Calculated properties

## the aqueous equilibrium [Al(SO4)(H2O)5]⁺ ⇌ [Al(SO4)(OH)(H2O)4] + H⁺, ligand, in any protonation state: sulfate
PBE0-D3(BJ)/SMD//B3LYP-D4 with no outer waters and a literature proton hydration energy results
remark: the same calculation in ωB97M-V/SMD missed its lab check; the method's mean absolute error on like measurements is 4.1 log units
−log₁₀ K$_{a}$ (T = 25 °C): 2.6

## dissociation of aqueous [NiF$_{2}$(H$_{2}$O)$_{4}$] into H⁺ and [NiF$_{2}$(OH)(H$_{2}$O)$_{3}$]⁻
PBE0-D3(BJ)/SMD//B3LYP-D4 with 12 explicit outer waters results
remark: the same calculation in ωB97M-V/SMD missed its lab check; the method's mean absolute error on like measurements is 2.2 log units
−log₁₀ K$_{a}$ (T = 25 °C): 9.7

## dissociation of [Cu(C$_{6}$H$_{5}$N$_{3}$)(H$_{2}$O)$_{2}$]⁺ into [Cu(C$_{6}$H$_{4}$N$_{3}$)(H$_{2}$O)], H$_{2}$O and H⁺ in water, ligand, in any protonation state: benzotriazole
r²SCAN-D4/SMD//B3LYP-D4 with no outer waters and a literature proton hydration energy results
remark: the same calculation in ωB97M-V/SMD missed its lab check; the method's mean absolute error on like measurements is 4.0 log units
−log₁₀ K$_{a}$ (T = 25 °C): 6.4

## the aqueous equilibrium [Sn(OH)4(H2O)2] ⇌ [Sn(OH)5(H2O)]⁻ + H⁺
ωB97M-V/C-PCM//B3LYP-D4 with no outer waters and a literature proton hydration energy results
remark: the same calculation in ωB97M-V/SMD missed its lab check
−log₁₀ K$_{a}$ (T = 25 °C): 5.6

## aqueous equilibrium [NiCl3(H2O)3]⁻ ⇌ [NiCl3(OH)(H2O)]²⁻ + H2O + H⁺
r²SCAN-D4/SMD//B3LYP-D4 with no outer waters and a literature proton hydration energy results
remark: the same calculation in ωB97M-V/SMD missed its lab check; the method's mean absolute error on like measurements is 4.0 log units; a species may have a lower form
−log₁₀ K$_{a}$ (T = 25 °C): 16.7

## dissociation of [MoO$_{3}$(C$_{2}$H$_{4}$NO$_{2}$)(H$_{2}$O)]⁻ into [MoO$_{3}$(C$_{2}$H$_{4}$NO$_{2}$)(OH)]²⁻ and H⁺ in water, ligand, in any protonation state: glycinate
PBE0-D3(BJ)/SMD//B3LYP-D4 with 12 explicit outer waters results
remark: the same calculation in ωB97M-V/SMD missed its lab check; the method's mean absolute error on like measurements is 2.2 log units
−log₁₀ K$_{a}$ (T = 25 °C): 10.3

## dissociation of [Cu(CH$_{2}$N$_{5}$)(H$_{2}$O)$_{5}$]⁺ into [Cu(CH$_{2}$N$_{5}$)(OH)(H$_{2}$O)$_{3}$], H$_{2}$O and H⁺ in water, ligand, in any protonation state: 5-aminotetrazolate
ωB97M-V/SMD//B3LYP-D4 with no outer waters and a literature proton hydration energy results
remark: this method missed its lab check; the method's mean absolute error on like measurements is 4.1 log units
−log₁₀ K$_{a}$ (T = 25 °C): 5.0
ΔG°_rxn(25 °C): 28.7 kJ mol⁻¹

## dissociation of aqueous [CrCl(H$_{2}$O)$_{5}$]²⁺ into [CrCl(OH)(H$_{2}$O)$_{4}$]⁺ and H⁺
r²SCAN-D4/SMD//B3LYP-D4 with 12 explicit outer waters results
remark: the same calculation in ωB97M-V/SMD missed its lab check; the method's mean absolute error on like measurements is 2.6 log units
−log₁₀ K$_{a}$ (T = 25 °C): 1.9